| crystal | space group | system | theory | remark | isotropic ²⁷Al HFCC [MHz] | ²⁷Al dipolar hyperfine coupling b (A∥ = a_iso + 2b) [MHz] |
|---|---|---|---|---|---|---|
| α-Al₂O₃ | #167 | complex of Ga incorporated on the Al sublattice and an O vacancy (GaAl–VO), charge +1, spin 1/2, about C1 symmetry, nucleus: Al with 5 O at 1.83 to 1.94 Å, 3.3 Å from the atom with the most spin | PBEsol on HSE06 geometries | this charge is never the stable one; the isotropic part lacks core polarization | 80.8 | 8.37 |